First-principles data

Au on Si's site next to interstitial F in diamond cubic Si [Fd-3m] (charge +1, spin 1/2, about Cs symmetry) was studied in r2SCAN on HSE06 geometries, where its combined contribution of all gold atoms to the net spin magnetisation equals 0.11 electrons, its combined contribution of all fluorine atoms to the net spin magnetisation equals 0.01 electrons and its combined contribution of all silicon atoms to the net spin magnetisation equals 0.87 electrons.